compound, space group, system, functional, remark, result
N2H4* → NH2NH* + H* on Mo(110) already carrying 12.5 × 10¹⁴ NH/cm², -, surface cell area 1.12 nm², optB88-vdW//rev-vdW-DF2, not checked against measurements, ΔEr (each adsorbed species calculated separately) -0.47 eV
SiCl3F(a) → SiCl3(a) + F(a) on the Si-terminated (111) face of CoSi2, -, -, rev-vdW-DF2, not checked against measurements, ΔEr (each adsorbed species calculated separately) -0.55 eV
Y3Rh3Ga8, No. 71, r2SCAN-optimized geometry with lattice parameters a < b < c, LAK + Boltzmann transport with a constant mean free path, not checked against measurements, "[ρ(B) − ρ(0)]/ρ(0) (orbital, B ⊥ J, mean of three axes, Bλ = 100 T nm) 4.2 %; [ρ(B) − ρ(0)]/ρ(0) (orbital, B ⊥ J, mean of three axes, Bλ = 1000 T nm) 90 %; longitudinal orbital magnetoresistance Δρ/ρ at Bℓ = 100 T nm, averaged over three axes 2.1 %; longitudinal orbital magnetoresistance Δρ/ρ at Bℓ = 1000 T nm, averaged over three axes 28 %"
Nb3S4, P63/m, r2SCAN structure, r2SCAN + spin-orbit coupling, -, average carrier speed at the Fermi level 2.54 ×10⁵ m/s
SrPb3, Pm-3m, r2SCAN structure, LAK, the lattice has imaginary phonons at 295 K in one or more functionals, average carrier speed at the Fermi level 9.78 ×10⁵ m/s
SrO(g) + e⁻ → Sr(g) + O⁻(g), -, -, CCSD(T)//ωB97X-D3(BJ), not checked against measurements, thermochemical reaction threshold ΔE(0 K) 2.72 eV
HCl-induced splitting of the Si–N bond in a water-solvated silicon nitride cluster (Si(NH2)3-N(SiH3)2), -, "3 extra explicit H2O, [preassociated etchant] = 1 M, direct route, no adduct", LC-ωPBE-D3(BJ)/SMD//B3LYP-D4, "this method missed its lab check; probably overstates the barrier, as another protonated group would leave first; ωB97M-V's Si-N barriers are far below those from measured etch rates", "overall free-energy barrier ΔG‡ (25 °C, largest climb from the reactants or any earlier minimum, even an off-pathway one) 168.4 kJ mol⁻¹; log10 k (Eyring, per bond, k in s⁻¹, 25 °C, 1 M preassociated etchant) -16.7"
tantalum nitride, No. 187, "structure type WC, equal biaxial tensile strain parallel to (10-10), stress-free along the normal", r2SCAN meta-GGA, -, volumetric strain under a biaxial strain of 12% 19.2 %; volumetric strain under a biaxial strain of 14% 22.5 %; volumetric strain under a biaxial strain of 16% 25.8 %; volumetric strain under a biaxial strain of 17% 27.5 %; volumetric strain under a biaxial strain of 18% 29.0 %
rutile TiO2 with 1 Sn for Ti in 8 formula units, -, "(110) film clamped to the lattice of IrO2, space group P1, the ideal rutile cell's axes a ≤ b", DFT (PBEsol), not checked against measurements, "lattice constant a 4.509 angstrom; b-axis length 4.509 angstrom; lattice parameter c 3.154 angstrom; cell volume divided by the number of formula units 32.07 Å3; largest deviation of α, β or γ from 90° 0.7 °"
oxygen interstitial in melt-quenched amorphous InGaZnO4 (3 K/ps), -, "at a site where it rests at charge 0 as a peroxide ion, with O bonded to Zn at 2.08 Å, Ga at 2.20 Å, Zn at 2.21 Å, and O bonded to Ga at 1.93 Å, In at 2.20 Å", HSE06 (relaxed in HSE06), "a learned potential made the glass; not checked against measurements, and a related check on crystals missed; one site in one model", E_CBM - E(-/0) 0.77 eV; E_CBM - E(2-/-) 0.72 eV; E(2-/0) - E_VBM 1.82 eV; acceptor ionization energy (-/0) 1.80 eV; E(2-/-) - E_VBM 1.85 eV
β-Si3N4(0001) with 6.0 OH and 6.0 NH per nm², -, "reaction N-H* + RuCp2 → N-Ru(C5H5)* + CpH (RuCp2 = bis(cyclopentadienyl)ruthenium), 1.50 nm² cell", ωB97M-V//r2SCAN+rVV10, not checked against measurements; a structure isn't fully relaxed; the slab has a lower form, "ΔE_rxn (separated reactants → adsorbed products) 1.84 eV; overall reaction energy, separated reactants to separated products 2.21 eV; by-product desorption energy 0.37 eV"
non-crystalline HfO2 with 6.7 surface OH groups per square nanometer, -, "reaction Hf(NMe2)4 → HfC8H24N4(H)* (in which the surface's O-H bond parts, with what it took from the surface in brackets; Hf(NMe2)4 = tetrakis(dimethylamido)hafnium) at a full inhibitor layer of aniline (bound by aniline + OH* → C6H6N* + H2O; 4.2 per nm²), 1.19 nm² supercell", optB88-vdW//r2SCAN+rVV10, "not checked against measurements; a product has no bond to the surface, and might desorb; one patch of a glass that a learned potential made", ΔE_rxn (separated reactants → adsorbed products) -0.79 eV